Simulation summary

## CF2/Ti(0001), clean surface, coverage 0.84 per nm², intact
r2SCAN+rVV10 results
remark: the slab's magnetism is unchecked; the slab's magnetism is probably much exaggerated; at best metastable, as a reacted form is lower in r2SCAN+rVV10
Φ(with adsorbate) − Φ(without adsorbate): 0.16 eV
modulus of the adsorbate's Hirshfeld-projected spin magnetic moment: 0.13 μB